[rev-vdW-DF2] the reaction cyclo[CH(SiI2)CHCHCHCH]* → cyclo[CH(SiI)CHCHCHCH]* + I* on Si-terminated tetragonal MoSi2(112) (remark: the surface itself rearranges): Si-I distance in the transition state (breaking bond) = 3.67 Å, magnitude of the transition state's imaginary frequency (rigid slab) = 25 cm-1, net Bader charge on the adsorbate in the transition state = -2.53 e, zero-point correction to the forward barrier = -0.01 eV
[scalar-relativistic CCSD(T)] scandium–molybdenum neutral-atom pair in isolation, lowest-energy state found, with respect to the isolated atoms (remark: not checked against measurements; less sure, as one determinant describes the pair poorly): interaction energy (1.8 Å apart) = 0.133 eV, interaction energy (2 Å apart) = -0.906 eV
[RPBE on rescaled r2SCAN geometries] RhAl in Pm-3m, free-standing 1.05 nm thick (110) film, 5 atomic layers thick, top surface covered by an ordered chlorine overlayer at 8 atoms nm⁻²: density of states at the Fermi level (per atom of the conductor) = 0.325 states/(eV atom)
[HSE] InGaZnO4 in P2/m, Co-on-Ga substitution (Co_Ga), Ga and Zn ordered in rows, charge +1, spin 3/2, about Cs symmetry, nucleus: O with 1 Co at 1.86 Å, 2 Zn at 2.01 Å and 1 Ga at 2.16 Å, 1.86 Å from the atom with the most spin (remark: the ground state is unsure; the sign means little, as η is near 1): quadrupole coupling eQVzz/h of ¹⁷O = -4.59 MHz, field-gradient asymmetry η = 0.97
[r2SCAN+rVV10] freestanding (110)-oriented tetragonal HfO2 (P42/nmc) thin film with a thickness of 6 cation layers, orientation given for a 3.6 × 3.6 × 5.2 Å bulk cell, each surface with 2 NH in place of 2 O per 26 Å² (remark: not checked against measurements; it may have no barrier to the lower form; only metastable): surface energy (mean of both faces, relative to the crystal and free NH3 and H2O at 0 K) = 3.49 J/m², energy relative to the bulk monoclinic (P21/c) phase and free NH3 and H2O at 0 K = 1070.9 meV per cation, energy above the lowest structure found for this film = 136 meV per cation
[HISS] N on O's site in amorphous Ga-Zn oxide (Ga:Zn = 5:1), at an O site originally bonded to Ga at 1.83 Å, Ga at 1.84 Å, Ga at 1.92 Å (remark: a learned potential made the glass; not checked against measurements, and a related check on crystals missed; one site in one model): reaction energy of filling the O vacancy (negative if favourable) (from ½N2, charge 0 when empty and -1 when filled, Fermi level at the conduction band minimum) = -1.25 eV, reaction energy of filling the O vacancy (negative if favourable) (from ½N2, charge +2 when empty and -1 when filled, Fermi level at the conduction band minimum) = -4.72 eV
[HSE06 on r2SCAN+rVV10 geometries] perovskite-phase SrTiO3 with 1 indium and 1 tantalum co-substituted for titanium in every 4 formula units, lowest-energy configuration found, zero stress, space group P1 (remark: not checked against measurements): computed band gap = 3.93 eV
[r²SCAN] an O vacancy in amorphous In-Ga-Zn oxide (In:Ga:Zn = 4:1:1), 174-atom sample no. 6 (remark: a learned potential made the glass; not checked against measurements): long-range migration barrier from the deepest site (charge +2) = 0.84 eV
[PBEsol on rescaled r2SCAN geometries] CuAl2 in I4/mcm, C-H pair (interstitial C and interstitial H), θ phase, 96-site supercell, C–H distance 4.55 Å, no common host neighbours, C coordinated by 4 Al and H by 2 Al (remark: not checked against measurements): binding energy (positive if they attract) = 0.035 eV
[scalar-relativistic CCSD(T)] ruthenium–silver neutral-atom pair in isolation, vs. Ecm, classical scattering on the repulsive part of V(r), lowest state found (remark: not checked against measurements): momentum-transfer cross section (at 100 eV) = 4.89 Å², momentum-transfer cross section (at 300 eV) = 3.14 Å², momentum-transfer cross section (at 1000 eV) = 1.82 Å²
[HSE] Re_W+V_Se defect complex in free-standing 2H-WSe2 single layer (remark: such sites, shapes and spins missed their lab check): net spin moment (charge +1) = 0.0 μB, distance from the Re atom to its nearest neighbour, Se (charge +1) = 2.46 Å, Bader charge of the Re atom (charge +1) = 0.46 e, net spin moment (charge 0) = 1 μB, distance from the Re atom to its nearest neighbour, Se (charge 0) = 2.48 Å, Bader charge of the Re atom (charge 0) = 0.52 e
[r2SCAN+rVV10] polar o-phase of Hf0.5Zr0.5O2 (Pca2₁), epitaxial constraint: polar phase (111), biaxial strain 0%, orientation of lowest energy for this phase, 1 SQS, Hf16Zr16O64: effective coordination number of Hf = 6.8, mean bond length of Hf = 2.133 Å, effective coordination number of Zr = 6.8, mean bond length of Zr = 2.145 Å, effective coordination number of O = 3.4, mean bond length of O = 2.138 Å
[HSE] ordered PbZr0.5Ti0.5O3 in R3m, Mo-on-Pb substitution (Mo_Pb), Wyckoff 3a site, 9-fold coordinated by O, mean neighbour distance 2.77 Å (remark: a lower state may be missing; a further charge may be stable): highest stable charge = 4 e
[r2SCAN+rVV10] polar orthorhombic (Pca21) Hf0.5Zr0.5O2 with La on 6.25% of the cation sites, Ti on 3.12% of the cation sites and compensating vacancies on 1.56% of the O sites, stress-free, one quasi-random Zr15Hf14La2TiO63 cell: mean Born effective charge of La = 4.32 e, mean Born effective charge of Hf = 5.22 e, mean Born effective charge of Zr = 5.34 e, mean Born effective charge of Ti = 5.16 e, mean Born effective charge of O = -2.65 e
[PBE0-D3(BJ)] gaseous PtHMe(cod), cod: 1,5-cyclooctadiene: dipole moment = 3.83 D, HOMO energy = -6.36 eV, computed HOMO-LUMO gap = 5.35 eV, zero-point energy = 598.0 kJ/mol, standard entropy at 298 K = 431 J/(mol K), harmonic wavenumber of the strongest infrared band = 2201 cm-1
[transition-state theory on r2SCAN+rVV10] a-TiO2 slab with 4.1 surface OH per nm², reaction O-H* + Hf(NMe2)4 → O-Hf(NMe2)3* + HNMe2 (Hf(NMe2)4 = tetrakis(dimethylamido)hafnium) at a full inhibitor layer of pyridine (bound by pyridine + H* → C5H6N*; 1.4 per nm²), in-plane cell area 1.46 nm², pressure of the gas 10 Pa (remark: not checked against measurements; from a constrained structure, not a true saddle; includes a rearrangement of the surface; one patch of a glass that a learned potential made; the reference layer relaxed to a lower form; with estimated vibrations): log10 of the net rate per site in s⁻¹, ignoring competing reactions (150 °C) = 4.1, log10 of the net rate per site in s⁻¹, ignoring competing reactions (250 °C) = 4.1, log10 of the net rate per site in s⁻¹, ignoring competing reactions (350 °C) = 3.8